Simulation summary

formula & case & method & remark & reaction energy (electronic) [eV] & Gibbs reaction energy at 200 °C, all gases at 1 bar each [eV] & Gibbs reaction energy at 300 °C, all gases at 1 bar each [eV] & Gibbs reaction energy at 400 °C, all gases at 1 bar each [eV] \\
\hline
decomposition reaction Ni(PF$_{3}$)$_{4}$(g) → Ni(s) + 4PF$_{3}$(g) & - & r2SCAN+rVV10//rev-vdW-DF2 & this method missed its lab check, putting depositions too far uphill & 2.65 & 0.14 & -0.33 & -0.79 \\
reaction Rh(CH2CHCH2)(CO)2(g) + 1/2 H2(g) → Rh(s) + CH3CHCH2(g) + 2 CO(g) & - & r2SCAN+rVV10//rev-vdW-DF2 & this method missed its lab check, putting depositions too far uphill & 0.69 & -0.37 & -0.59 & -0.81 \\
reaction MoHCp(CO)3(g) + 3/4 chd(g) → Mo(s) + 3/4 C6H6(g) + CpH(g) + 3/8 CH2CHCCH(g) + 3/2 CO2(g) & chd: 1,3-cyclohexadiene & RPBE//rev-vdW-DF2 & this method missed its lab check, putting depositions too far uphill & -0.18 & -1.33 & -1.57 & -1.80 \\
reaction 7/2 [AlH(CH3)2]2(g) + 1/3 [CuCl]3(g) → CuAl2(s) + 4 Al(CH3)3(g) + Al(CH3)2Cl(g) + 7/2 H2(g) & - & r2SCAN+rVV10//rev-vdW-DF2 & this method missed its lab check, putting depositions too far uphill & 0.53 & -2.85 & -3.50 & -4.15 \\